Simulation summary

Crystal; System; Method; Pt-C distance (bond that the reaction breaks) [Å]; Pt-C Mayer bond order (bond that the reaction breaks); Al-H distance (bond that the reaction breaks) [Å]; Al-H Mayer bond order (bond that the reaction breaks); Pt-H distance (bond that the reaction forms) [Å]; Pt-H Mayer bond order (bond that the reaction forms)
the transition state of the gas-phase ligand exchange Pt(MeCp)(CH3)3 + AlH3 → PtH(MeCp)(CH3)2 + AlH2(CH3); singlet path, step 1 of 2; ωB97X-D3(BJ); 2.12; 0.78; 1.59; 0.78; 2.39; 0.12